the reactant complex of the gas-phase ligand exchange AlH(CH3)2 + Zn(C2H5)2 → AlH(C2H5)(CH3) + Zn(C2H5)(CH3), singlet by ωB97M-V//ωB97X-D3(BJ) (remark: not checked against measurements) → 298 K enthalpy referenced to the isolated reactants -86.2 kJ mol⁻¹